Calculated properties

optB88-vdW//r²SCAN+rVV10 run on bare Cu(111), reaction Hf(NMe2)4 → Hf(NMe2)3* + NMe2* (Hf(NMe2)4 = tetrakis(dimethylamido)hafnium) at a full inhibitor layer of pivalic acid (bound by tBuCOOH → C5H9O2* + ½ H2; 3.4 per nm²), 1.48 nm² cell (remark: not checked against measurements; a higher saddle may lie on the way; an unconfirmed saddle; the inhibitors move aside, over an unknown barrier) finished: apparent barrier (transition state vs. separated reactants) = 1.88 eV, activation barrier relative to the adsorbed state = 2.67 eV
HSE06 run on gallium(III) nitride, defect pair of O replacing N and B replacing Ga (ON–BGa), minimum-energy configuration at every charge state (remark: not checked against measurements) finished: formation energy relative to the unstrained crystal at -1.5% hydrostatic volume strain, charge +1, Fermi energy at the valence band edge = -163 meV, formation energy relative to the unstrained crystal at +1.5% hydrostatic volume strain, charge +1, Fermi energy at the valence band edge = 152 meV, strain-induced shift in formation energy under -2% in-plane biaxial strain on (001), q = +1, E_F = E_VBM = -187 meV, strain-induced shift in formation energy under +2% in-plane biaxial strain on (001), q = +1, E_F = E_VBM = 244 meV, strain-induced shift in formation energy for the lowest-energy defect orientation, uniaxial stress along [100], -1% strain, q = +1, E_F = E_VBM = -66 meV, strain-induced shift in formation energy for the lowest-energy defect orientation, uniaxial stress along [100], +1% strain, q = +1, E_F = E_VBM = 19 meV
r²SCAN-D4//ωB97X-D3(BJ) run on gas-phase DEA channel RuCl(CO) + e⁻ → RuCl⁻ + CO (remark: not checked against measurements; a ground state's spin is unsure) finished: thermodynamic threshold (T = 0 K) = 0.76 eV
ωB97M-V//ωB97X-D3(BJ) run on gas-phase dissociation InMe2(dmp)⁻ (rearranged) → InMe2⁻ + dmp, dmp: 3-dimethylaminopropyl (remark: not checked against measurements; the ion is at best metastable; a dipole-bound anion wouldn't show in this basis) finished: ΔE_diss(0 K) = 1.64 eV
LAK on r²SCAN geometries run on low-density amorphous InGaZnO4 (5.53 g/cm³), In atom (bonded to 6 O at 2.12 to 2.24 Å), quenched structure 3, no defects (remark: such values missed their lab check, which had only other elements; a learned potential made the glass) finished: quadrupole coupling constant C_Q of ¹¹⁵In = -118 MHz
HSE06 run on Bi substitutional at the Te site of freestanding single-layer 2H-MoTe2 (remark: such sites, shapes and spins missed their lab check) finished: nearest-neighbor distance of the Bi atom (to Mo) in the -1 charge state = 2.84 angstrom, q_Bader(Bi), charge state -1 = 0.00 e
r²SCAN+rVV10 run on TiCl4 adsorption on fluorinated bixbyite Y2O3(111), bridging F coverage 3.1 nm⁻², molecular adsorbate, areal density 0.52 nm⁻² (remark: not checked against measurements; partly dissociated, with a bond stretched by over 18%; a bond of the surface opens) finished: E_slab+ads − E_slab − E_ads,free = -2.84 eV
r²SCAN run on Ir [Fm-3m], free-standing 1.78 nm thick (111) film, 8 atomic layers, 300 K, current along [1-21] (remark: not checked against measurements) finished: width-normalized ballistic conductance = 38.6 G₀/nm, ballistic conductance per unit area = 1.68 ×10¹⁵ S/m², ballistic conductance per unit area relative to bulk = 0.845, CRTA conductivity divided by the bulk value at identical τ = 0.726